{"formula": "amorphous InGaZnO4 with 6.9 OH per nm²", "case": "C atom (bonded to H, O and 2 C) of intact adsorbed AlMe2(OiPr), coverage 0.86 per nm²", "xc": "HSE06 ΔSCF on r2SCAN+rVV10 geometries", "remark": "not checked against measurements; one small patch, and a learned potential made the glass; the surface is metastable, as it has a lower form; a bond of the surface opens", "E_B(C 1s) − E_B(C 1s of C bonded to H, O and 2 C in gaseous AlMe2(OiPr)) [eV]": -0.44}
{"formula": "H–Si(111) (one Si–H bond per top-layer atom)", "case": "C atom (in C5H3F6O2; bonded to 2 C and O) of reacted hexafluoroacetylacetone (enol) (turned into C5H3F6O2 (with H from the slab, on Si)), coverage 0.87 per nm²", "xc": "HSE06 ΔSCF on r2SCAN+rVV10 geometries", "remark": "not checked against measurements; other products may be lower", "ΔE_B(C 1s) vs. C bonded to O and 2 C in Hhfac(g) (heavy-neighbor distances 1.31, 1.36 and 1.52 Å) [eV]": -2.74}
{"formula": "amorphous SiO2 with 4.1 OH per nm²", "case": "C atom (in C4H13N2Si; bonded to 3 H and N; one of 4 alike) of the adsorbed product of the step O-H* + SiH(NMe2)3 → O-SiH(NMe2)2* + HNMe2, coverage 0.69 per nm²", "xc": "r2SCAN ΔSCF on r2SCAN+rVV10 geometries", "remark": "not checked against measurements; one small patch, and a learned potential made the glass; the surface is metastable, as it has a lower form; the product may have lower forms", "shift in carbon 1s binding energy from that of carbon bonded to 3 H and N in tris(dimethylamino)silane vapour [eV]": 0.19, "C 1s core-electron binding-energy shift excluding final-state relaxation, relative to C coordinated by 3 H and N in gas-phase SiH(NMe₂)₃ [eV]": 0.68, "final-state (screening) part of the C 1s shift (relative to C bonded to 3 H and N in gaseous SiH(NMe2)3) [eV]": -0.49}
{"formula": "4H-SiC", "case": "defect pair of a C-site vacancy and Si on the C site, 4H polytype, charge +2, on the C site with 4 Si at 1.89 Å, atom: C with 4 Si at 1.81 to 1.94 Å, 3.1 Å from the defect", "xc": "PBEsol ΔSCF on r2SCAN geometries", "remark": "such values missed their lab check", "C 1s XPS chemical shift vs. the equivalent site in the defect-free crystal [eV]": 1.04, "C 1s core-level shift with respect to the site-averaged pristine bulk value [eV]": 1.01}
{"formula": "bare monoclinic HfO2(001)", "case": "C atom (bonded to H, N and C; one of 2 alike) of intact adsorbed pyridine, coverage 0.95 per nm²", "xc": "r2SCAN ΔSCF on r2SCAN+rVV10 geometries", "remark": "not checked against measurements; the surface is metastable, as it has a lower form; a bond of the surface opens", "core-level C 1s binding-energy shift (relative to C bonded to H, N and C in gaseous pyridine) [eV]": 0.44, "initial-state part of the C 1s shift (relative to C bonded to H, N and C in gaseous pyridine) [eV]": 1.76, "final-state (screening) part of the C 1s shift (relative to C bonded to H, N and C in gaseous pyridine) [eV]": -1.32}
{"formula": "clean AlN(10-10) surface", "case": "C atom (bonded to 3 H and Si; C-Si 1.87 Å) of intact adsorbed SiMe2(NMe2)2, coverage 1.08 per nm²", "xc": "r2SCAN ΔSCF on r2SCAN+rVV10 geometries", "remark": "not checked against measurements; at best metastable, as a reacted form is lower", "change in C 1s binding energy from that of C bonded to one Si and 3 H in bis(dimethylamino)dimethylsilane vapour [eV]": 1.23, "initial-state contribution to the C 1s core-level shift relative to C bonded to 3 H and Si in gas-phase SiMe2(NMe2)2 [eV]": 2.21, "final-state contribution to the C 1s binding-energy shift relative to C bonded to 3 H and Si in gas-phase SiMe2(NMe2)2 [eV]": -0.98}
{"formula": "C", "sg": "Fd-3m", "case": "N on C's site next to Si on C's site, charge +1, atom: C with 3 C at 1.52 to 1.55 Å and 1 N at 1.54 Å, 1.5 Å from the defect", "xc": "r2SCAN ΔSCF", "remark": "such values missed their lab check", "C 1s core-level shift relative to the perfect crystal [eV]": 2.24, "initial-state term of ΔE_B(C 1s) (defective minus perfect crystal) [eV]": 2.29, "final-state term of the C 1s CLS (referenced to the defect-free bulk) [eV]": -0.05}
{"formula": "clean MgO(100) surface", "case": "C atom (bonded to 2 H, N and C; one of 4 alike) of intact adsorbed Zr(NEtMe)4, coverage 0.71 per nm²", "xc": "r2SCAN ΔSCF on r2SCAN+rVV10 geometries", "remark": "not checked against measurements", "core-level C 1s binding-energy shift (relative to C bonded to 2 H, N and C in gaseous Zr(NEtMe)4) [eV]": -0.67, "initial-state part of the C 1s shift (relative to C bonded to 2 H, N and C in gaseous Zr(NEtMe)4) [eV]": 0.18, "final-state (screening) part of the C 1s shift (relative to C bonded to 2 H, N and C in gaseous Zr(NEtMe)4) [eV]": -0.85}
{"formula": "Ru(0001), with a quarter layer of O in hcp hollows (2×2)", "case": "C atom (bonded to 3 H and Si; C-Si 1.87 Å; one of 3 alike) of intact adsorbed SiMe4, coverage 0.99 per nm²", "xc": "PBEsol ΔSCF on r2SCAN+rVV10 geometries", "remark": "not checked against measurements; the hole is probably overscreened in this small cell", "core-level C 1s binding-energy shift (relative to C bonded to 3 H and Si in gaseous SiMe4, after adding the adsorbate-free surface's work function) [eV]": -0.70}
{"formula": "uncovered (110) face of tungsten", "case": "C atom (bonded to H and 2 C, and to W of the surface; one of 2 alike) of intact adsorbed PhSH, coverage 0.88 per nm²", "xc": "PBEsol ΔSCF on r2SCAN+rVV10 geometries", "remark": "not checked against measurements; at best metastable, as a reacted form is lower", "core-level C 1s binding-energy shift (relative to C bonded to H and 2 C in gaseous PhSH, 1.39 and 1.39 Å from its heavy neighbours, after adding the adsorbate-free surface's work function) [eV]": -1.44}
{"formula": "uncovered (110) face of molybdenum", "case": "C atom (in C8H10O2Ru; bonded to 3 H and C; one of 2 alike) of reacted tricarbonyl(2,3-dimethylbutadiene)ruthenium (split into C8H10O2Ru (on Mo) and CO (on Mo)), coverage 0.89 per nm²", "xc": "PBEsol ΔSCF on r2SCAN+rVV10 geometries", "remark": "not checked against measurements; other products may be lower; the hole is probably overscreened in this small cell; a charge-transfer final state, so the main line may lie higher", "core-level C 1s binding-energy shift (relative to C bonded to 3 H and C in gaseous Ru(dmbd)(CO)3, after adding the adsorbate-free surface's work function) [eV]": -1.16}
{"formula": "bare RuAl(110)", "case": "C atom (bonded to 2 H and O, and to 2 Ru of the surface) of intact adsorbed HCHO, coverage 1.00 per nm²", "xc": "PBEsol ΔSCF on r2SCAN+rVV10 geometries", "remark": "not checked against measurements", "C 1s XPS chemical shift vs. C bonded to 2 H and O in the free HCHO molecule, corrected by adding the work function of the surface without the adsorbate [eV]": -4.11}